{"formula": "SnSi5C2", "sg": "Amm2", "xc": "PBEsol", "DOS within ~0.2 eV of E_F [states/eV per atom]": 0.229}
{"formula": "VCrW", "sg": "I4mm", "xc": "HSE06", "DOS within ~0.2 eV of E_F [states/eV per atom]": 0.365, "average v_F [10⁵ m/s]": 6.884, "isotropic shear modulus μ (Hill approximation) [GPa]": 120.3, "aggregate Young's modulus Y (VRH) [GPa]": 315.0, "elastic modulus C11 [GPa]": 504.5, "elastic modulus C12 [GPa]": 160.2}
{"formula": "LaHfAs2", "sg": "R-3m", "xc": "PBEsol", "DOS within ~0.2 eV of E_F [states/eV per atom]": 0.399, "average v_F [10⁵ m/s]": 6.064, "isotropic shear modulus μ (Hill approximation) [GPa]": 56.07, "aggregate Young's modulus Y (VRH) [GPa]": 141.7, "elastic modulus C11 [GPa]": 167.0, "elastic modulus C12 [GPa]": 49.51}
{"formula": "Mo2PtS6", "sg": "C2/m", "case": "on the lattice of Sn2PtS6", "xc": "OFR2", "DOS within ~0.2 eV of E_F [states/eV per atom]": 0.456}
{"formula": "NbPt", "sg": "P4/mmm", "xc": "r²SCAN", "DOS within ~0.2 eV of E_F [states/eV per atom]": 0.549, "average v_F [10⁵ m/s]": 6.517, "isotropic shear modulus μ (Hill approximation) [GPa]": 122.1, "aggregate Young's modulus Y (VRH) [GPa]": 315.1, "elastic modulus C11 [GPa]": 457.2, "elastic modulus C12 [GPa]": 98.92}
{"formula": "trigonal Pt2TiS3Se3", "sg": "P3m1", "case": "-3% isotropic strain within the (0001) plane", "xc": "rVV10", "DOS within ~0.2 eV of E_F [states/eV per atom]": 0.131, "energy difference ΔE with respect to the unstrained lattice [meV/atom]": 17.71, "average in-plane stress (tensile positive) [GPa]": -4.492}
{"formula": "tetragonal Al2RhNi", "sg": "P4/mmm", "xc": "PBEsol", "DOS within ~0.2 eV of E_F [states/eV per atom]": 0.548, "average v_F [10⁵ m/s]": 4.774}
{"formula": "D022 Al3Nb", "sg": "I4/mmm", "case": "ε_[100] = -0.5%, uniaxial", "xc": "MS-B86bl", "DOS within ~0.2 eV of E_F [states/eV per atom]": 0.155, "average v_F [10⁵ m/s]": 2.869, "energy difference ΔE with respect to the unstrained lattice [meV/atom]": 0.288, "uniaxial stress σ (positive in tension) [GPa]": -1.070}
{"formula": "hexagonal SnAg5", "sg": "P-62m", "case": "+2% isotropic strain within the (0001) plane", "xc": "vdW-DF-cx", "DOS within ~0.2 eV of E_F [states/eV per atom]": 0.330}
{"formula": "Sc2MnRu2Sn", "sg": "P-3m1", "xc": "r²SCAN", "DOS within ~0.2 eV of E_F [states/eV per atom]": 0.256, "spin polarization around the Fermi energy [%]": -23.65, "max. atomic spin moment m_s [μB]": 3.755}
{"formula": "orthorhombic ZnIr2Ba2", "sg": "Immm", "xc": "LDA", "DOS within ~0.2 eV of E_F [states/eV per atom]": 0.778}
{"formula": "trigonal ordered ZrS1.5Te0.5", "sg": "P3m1", "xc": "LDA", "DOS within ~0.2 eV of E_F [states/eV per atom]": 0.261}
{"formula": "Ti2Ir2NiCuAl2", "sg": "P-4m2", "xc": "MS-PBEl", "DOS within ~0.2 eV of E_F [states/eV per atom]": 0.703}
{"formula": "cubic AgTeF6", "sg": "Fm-3m", "xc": "r²SCAN+D3(BJ)", "DOS within ~0.2 eV of E_F [states/eV per atom]": 0.180}
{"formula": "Ir2Al3", "sg": "I4/mmm", "xc": "r²SCAN", "DOS within ~0.2 eV of E_F [states/eV per atom]": 0.543, "isotropically averaged Drude plasma energy [eV]": 4.627, "in-plane Drude plasma frequency [eV]": 5.454, "c-axis Drude plasma frequency [eV]": 2.173, "ρ × λ (directional average) [10⁻¹⁶ Ω m²]": 11.04, "in-plane ρ_0 × λ (⊥ c) [10⁻¹⁶ Ω m²]": 7.970}
{"formula": "orthorhombic La2Mg", "sg": "Cmcm", "case": "(001) biaxial strain, ε_∥ = +1%, ε_⊥ = 0", "xc": "AM05", "DOS within ~0.2 eV of E_F [states/eV per atom]": 1.194}
{"formula": "orthorhombic Pd5Hf", "sg": "Cmmm", "case": "same cell size and shape as VPd5", "xc": "LDA", "DOS within ~0.2 eV of E_F [states/eV per atom]": 0.463}
{"formula": "tetragonal In2La3", "sg": "I4/mmm", "xc": "HSE06", "DOS within ~0.2 eV of E_F [states/eV per atom]": 1.214}
{"formula": "trigonal Ag2Rh3Sb", "sg": "P-3m1", "xc": "HSE12s+SOC", "DOS within ~0.2 eV of E_F [states/eV per atom]": 0.527}
{"formula": "tetragonal Hg2La3", "sg": "I4/mmm", "xc": "r²SCAN", "DOS within ~0.2 eV of E_F [states/eV per atom]": 1.293}
{"formula": "tetragonal ZrCo2Ge2", "sg": "I4/mmm", "case": "(110) biaxial strain, ε_∥ = +1.6%, ε_⊥ = 0", "xc": "HSE03", "DOS within ~0.2 eV of E_F [states/eV per atom]": 0.371, "energy difference ΔE with respect to the unstrained lattice [meV/atom]": 9.608, "average in-plane stress (tensile positive) [GPa]": 6.436}
{"formula": "tetragonal Pd2YGe2", "sg": "I4/mmm", "case": "ε_[100] = -0.5%, uniaxial", "xc": "HSE06", "DOS within ~0.2 eV of E_F [states/eV per atom]": 0.366, "energy difference ΔE with respect to the unstrained lattice [meV/atom]": 0.255, "uniaxial stress σ (positive in tension) [GPa]": -0.614}
{"formula": "tetragonal NiMg", "sg": "P4/mmm", "xc": "PBEsol", "DOS within ~0.2 eV of E_F [states/eV per atom]": 0.521, "elastic modulus C11 [GPa]": 98.39, "elastic modulus C12 [GPa]": 110.8, "elastic modulus C13 [GPa]": 86.10, "elastic modulus C33 [GPa]": 127.2, "elastic modulus C44 [GPa]": 74.25}
{"formula": "MgLa4Ga", "sg": "P4/mmm", "xc": "HSE06", "remark": "doubtful", "DOS within ~0.2 eV of E_F [states/eV per atom]": 1.004}